Simulation summary

| Crystal | Symmetry | System | Theory | Result |
|---|---|---|---|---|
| monoclinic MnRuSb$_6$ | C2/m, no. 12 | - | r2SCAN+rVV10 | shortest Ru–Sb distance 2.61 Å; shortest Mn–Sb distance 2.68 Å |
| rhombohedral SrCu$_4$Sb$_2$ | R-3m, no. 166 | - | r2SCAN | formation energy from the elements -0.30 eV per atom |
| monoclinic CsPbRuBr$_6$ | C2, no. 5 | - | r2SCAN+rVV10 | electric field gradient V$_{zz}$ at Pb 11.1 ×10²¹ V/m²; Pb-site field-gradient asymmetry parameter 0.38; electric field gradient V$_{zz}$ at Ru -18.5 ×10²¹ V/m²; Ru-site field-gradient asymmetry parameter 0.11; magnitude of the Ru quadrupole coupling constant 206 MHz; highest NQR transition frequency for Ru 61.6 MHz |
| monoclinic C$_{19}$H$_{15}$N$_3$OS | P2$_1$, no. 4 | - | r2SCAN+rVV10 | magnitude of the S quadrupole coupling constant 36.5 MHz; highest NQR transition frequency for S 20.3 MHz |
| CH3N4NaO2 | P21/c | - | r2SCAN+rVV10 | bulk modulus divided by modulus of rigidity 2.22; longitudinal sound velocity 5.02 km/s; transverse sound velocity 2.66 km/s; mean sound speed 2.97 km/s; characteristic Debye temperature Θ 416 K; κ$_L$,min 1.3 W/m-K |
| ZrAgInGa | Pmmm | - | r2SCAN | magnitude of the Ga quadrupole coupling constant 43.7 MHz; highest NQR transition frequency for Ga 22.1 MHz |
| orthorhombic V$_5$Ru$_3$ | Cmmm, no. 65 | Mössbauer hyperfine parameters of 99Ru | r2SCAN | mean isomer shift δ with respect to metallic ruthenium 0.16 mm/s |
| KBiCu2S3 | P-1 | - | r2SCAN | mean Bader basin volume V$_{Bader}$ of K 21.4 Å3; mean Bader basin volume V$_{Bader}$ of Bi 24.2 Å3; mean Bader basin volume V$_{Bader}$ of Cu 14.4 Å3; mean Bader basin volume V$_{Bader}$ of S 27.4 Å3 |
| trigonal Ti$_3$SIBr$_6$ | P3m1, no. 156 | - | HSE06 | calculated band gap E$_g$ 1.91 eV |
| 2H-VSe$_2$ | - | - | r2SCAN+rVV10 | magnetic moment per atom 0.00 μB/atom |
| monoclinic Na$_3$Pm$_2$BiSe$_6$ | C2/m, no. 12 | - | r2SCAN+rVV10 | formation energy from the elements -1.60 eV per atom |
| monoclinic Ba$_6$IrS$_2$I$_3$ | C2/m, no. 12 | - | r2SCAN+rVV10 | ⟨q$_{Bader}$⟩(Ba) 1.28 e; ⟨q$_{Bader}$⟩(Ir) -2.20 e; ⟨q$_{Bader}$⟩(S) -1.49 e; ⟨q$_{Bader}$⟩(I) -0.83 e |